DFT results

crystal	case	theory	remark	result
the aqueous conversion of [MoO2(OH)(H2O)3]⁺ (distorted octahedral, singlet) to [MoO2(OH)(H2O)2]⁺ (trigonal bipyramidal, singlet)	balanced by liquid water	PBE0-D3(BJ)/SMD//B3LYP-D4 with no outer waters	not checked against measurements	standard Gibbs free energy change at 25 °C 16.9 kJ/mol
Cr_W with an adjacent S vacancy in freestanding single-layer 2H-WS2	-	HSE06	-	highest thermodynamically stable charge state 0.00 e; lower limit of the stable charge-state range -1 e
platinum at the coincidence-lattice interface of copper (111) with the (0001) face of β-phase Si3N4	one solute atom per 0.50 nm², matched at 9:1 surface cells, rotated by 0°, Si3N4 strained by -0.3% and -0.3%	RPBE	the same calculation in r2SCAN missed its lab check; an idealized interface, with no sites tried inside the Si3N4; the conductor would break within itself first; the fracture surfaces are metastable	Rice-Wang change in work of separation per solute atom, solute on the Cu fracture surface (negative if embrittling) 0.17 eV
gas-phase dissociative ionization e⁻ + SnMe(SiH3) → Sn(SiH3) + CH3⁺ + 2 e⁻	-	B2GP-PLYP-D3(BJ)//ωB97X-D3(BJ)	not checked against measurements	thermodynamic threshold (T = 0 K) 12.01 eV